| Formula | System | Method | Remark | Result |
|---|---|---|---|---|
| aqueous Si–Ge oxidation reaction between H2O2 and the Si(OH)3–Ge(SiH3)3 molecular cluster model of SiGe | microsolvated by 3 additional H2O, c(etchant) = 1 mol/L, oxidation in multiple steps | ωB97M-V/C-PCM//B3LYP-D4 | this method missed its lab check; in ωB97M-V/SMD it lies below a neighboring minimum, so is no barrier from that side | ΔG‡(TS1) vs. separated reactants (Si–O formation + H transfer, 25 °C) 71.9 kJ mol⁻¹ |
| the aqueous oxidation of the Si-Si bond of SiH(OSiH3)(SiH3)-SiH3 (a cluster model of silicon's native oxide) by H2O2 with NH3 | 3 further explicit waters, etchant at 1 mol/L, its parts already together, multistep oxidation | LC-ωPBE-D3(BJ)/SMD//B3LYP-D4 | this method missed its lab check; in ωB97M-V/SMD it lies below a neighboring minimum, so is no barrier from that side | ΔG‡(TS1) vs. separated reactants (Si–O formation + H transfer, 25 °C) 34.2 kJ mol⁻¹ |
| Ge-H bond cleavage of cluster GeH(SiH3)2-H (SiGe model) by OH⁻(aq) with N(CH3)4⁺(aq) | 3 extra explicit H2O, [preassociated etchant] = 1 M, direct route, no adduct | r2SCAN-D4/SMD//B3LYP-D4 | this method missed its lab check; no saddle was found, so a constrained structure stands in for it | ΔG‡ of the first step (concerted Ge–O formation and Ge–H cleavage) measured from the separated reactants at 25 °C 133.1 kJ mol⁻¹ |
| the aqueous oxidation of the Ge-Ge bond of Ge(OGeH3)(GeH3)2-GeH3 (a cluster model of germanium under its native oxide) by HO2⁻ | 3 further explicit waters, etchant at 1 mol/L, multistep oxidation | ωB97M-V/C-PCM//B3LYP-D4 | this method missed its lab check; no saddle was found, so a constrained structure stands in for it | first transition-state free energy referenced to the reactants at infinite separation (germanium–oxygen bond formation, 25 °C) 38.0 kJ mol⁻¹ |
| the aqueous cleavage of the Si-N bond of SiH3-NHSiH3 (a cluster model of hydrogen-rich nitride or polysilazane) by H3PO4 | 3 further explicit waters, etchant at 1 mol/L, associative path | PBE0-D3(BJ)/SMD//B3LYP-D4 | this method missed its lab check; no saddle was found, so a constrained structure stands in for it | first transition-state free energy referenced to the reactants at infinite separation (silicon–oxygen bond formation, 25 °C) 53.1 kJ mol⁻¹ |
| Si–O bond cleavage in Si(OSiH3)3-OH (SiO2 cluster model) by HO2⁻ in aqueous solution with the anion's O–O bond left intact | 3 additional explicit water molecules, 1 M etchant, associative mechanism | LC-ωPBE-D3(BJ)/SMD//B3LYP-D4 | this method missed its lab check | first transition-state free energy referenced to the reactants at infinite separation (silicon–oxygen bond formation, 25 °C) 34.4 kJ mol⁻¹; relative Gibbs energy of intermediate 1 (adduct, 25 °C, separated reactants = 0) 8.2 kJ mol⁻¹; ΔG(separated reactants → TS2) at 25 °C (H transfer) 43.7 kJ mol⁻¹; ΔG(separated reactants → adduct Int2) at 25 °C 40.9 kJ mol⁻¹; Gibbs free energy change from the isolated reactants to transition state 3 (silicon–oxygen bond scission) at 25 °C 55.5 kJ mol⁻¹ |
| aqueous Si–N bond cleavage in SiF3-NHSiH3 (Si3N4 cluster model) by H2O with the assistance of H2SO4 | 1 M pre-complexed etchant, +3 explicit H2O, associative route | PBE0-D3(BJ)/SMD//B3LYP-D4 | this method missed its lab check; no saddle was found, so a constrained structure stands in for it; in ωB97M-V/SMD it lies below a neighboring minimum, so is no barrier from that side | ΔG‡(TS1) vs. separated reactants (Si–O formation + H transfer, 25 °C) 38.7 kJ mol⁻¹ |
| wet-etch step in which aqueous HF cleaves the Si-H bond on silicon (modeled as the cluster SiH(SiH3)F-H) | 3 additional explicit water molecules, 1 M etchant, associative mechanism | ωB97M-V/SMD//B3LYP-D4 | this method missed its lab check; in ωB97M-V/SMD it lies below a neighboring minimum, so is no barrier from that side | ΔG‡(TS1) vs. separated reactants (Si–F formation + H transfer, 25 °C) 27.2 kJ mol⁻¹ |